Simulation summary

Within r²SCAN, a (001)-oriented surface of Li15TlTa16O48 in P-1, #2 is found to have a surface energy of 0.40 J/m^2.
The (20-21) surface of LuPdIn in P-62m was studied in r²SCAN, where its surface energy equals 1.25 J/m^2.
Within r²SCAN, a (221)-oriented surface of Ca3GeN in Pm-3m, #221 is found to have a surface energy of 0.87 J/m^2.
A (11-21)-oriented surface of HoMgIn in P-62m, #189 was studied in r²SCAN, where its surface energy equals 1.11 J/m^2.
Within r²SCAN, a (001)-oriented surface of CaCu6As2 in P4/mmm, #123 (another cut of the same face) is found to have a surface energy of 0.83 J/m^2.
Within r²SCAN+U+rVV10, a (111)-oriented surface of MgMo2O4 in Fd-3m, #227 (remark: may be polar) is found to have a surface energy of 2.04 J/m^2.
A (331)-oriented surface of zinc-blende GaBi in F-43m, #216 was studied in r²SCAN, where its surface energy equals 0.51 J/m^2.
A (104)-oriented surface of LaRhS3 in Pnma, #62 was studied in r²SCAN (remark: perhaps lowered by a distortion), where its surface energy equals 0.98 J/m^2.
Within r²SCAN, the (100) surface of FeCo5Ga6 in Immm is found to have a surface energy of 1.55 J/m^2.
Within r²SCAN, a (11-20)-oriented surface of Gd2Sn in P6_3/mmc, #194 is found to have a surface energy of 0.92 J/m^2.
A (010)-oriented surface of Ag2HgSnTe2S2 in P1, #1 was studied in r²SCAN+rVV10, where its surface energy equals 0.38 J/m^2.
A (31-1)-oriented surface of Ag4In4(TeO4)(SeO4)7 in Cm, #8 was studied in r²SCAN, where its surface energy equals 0.40 J/m^2.